| Formula | Space group | Case | Functional | Remark | E(+2/+3) - E_VBM [eV] | E_CBM - E(+2/+3) [eV] |
|---|---|---|---|---|---|---|
| alpha-Al2O3 | R-3c | Ir on Al's site, net spin 3 μB at charge +3 and 2 μB at charge +2 | HISS | this method missed its lab check | 0.46 | 8.98 |